Calculated properties

| compound | system | functional | calculated band-gap energy [eV] |
|---|---|---|---|
| ordered MoSe0.5S1.5 | two-dimensional structure | HSE06 | 2.4 |